We ran rev-vdW-DF2 on GeIBr (space group P3m1, #156) (1/1 superlattice) and found that its computed E_gap is 2.1 eV.
When LaCoInGaBi (space group Pmm2, #25) (2/2 superlattice) is calculated with DFT-r2SCAN, the average distance between Ga and its 2 nearest neighbours is 2.370 angstrom.
We ran DFT-r2SCAN on Ba2SrMgSe2S2 (space group Pm, #6) (3/3 superlattice) and found that its mh* (harmonic average over directions) is 0.666 mₑ.
When BaSrNi2S6 (space group P-6m2) (1 + 1 superlattice) is calculated with PET-OMat-S (machine-learned potential), the atomic volume is 21 Å³ per atom.
When the potassium gadolinium sulfide KGdS2 (space group R-3m, #166) is calculated with PBEsol+SOC, the highest spin moment of any atom is 6.735 μ_B and the maximum magnitude of the site-projected orbital moment is 0.031 μ_B.
When cubic LaAlO3 is calculated with rSCAN, the median photon energy hν for optical transitions is 9.534 eV.
When Hf3Zr3Ge2N (space group P-31m, #162) (2/2 superlattice) is calculated with DFT-HSE06, the E_form is -0.5 eV atom⁻¹.
We ran DFT-HSE06 on NiAs-type AlP and found that its atomic volume is 16 Å³ per atom.